{"formula": "α-Al2O3", "sg": "R-3c", "case": "interstitial Rh, charge +1, spin 1, about S6 symmetry, nucleus: Al with 6 O at 1.83 to 2.06 Å, 2.84 Å from the atom with the most spin, mean of 6 alike", "xc": "hybrid DFT (HSE06)", "aluminum-27 nuclear quadrupole coupling eQV_zz/h [MHz]": 2.06, "η": 0.85, "spin density integrated over the atom's Voronoi cell [electrons]": -0.003, "p-projected spin magnetization within the atom's PAW sphere [electrons]": -0.001, "integrated d spin density inside the atomic PAW sphere [electrons]": -0.001}
{"formula": "wurtzite AlN", "sg": "No. 186", "case": "S–vacancy complex (S(N)–V(Al)), charge -1, spin 1/2, about C1 symmetry, nucleus: Al with 4 N at 1.87 to 1.89 Å, 1.87 Å from the atom with the most spin", "xc": "DD-PBE0 on HSE06 geometries", "aluminum-27 nuclear quadrupole coupling eQV_zz/h [MHz]": 3.13, "spin density integrated over the atom's Voronoi cell [electrons]": -0.001}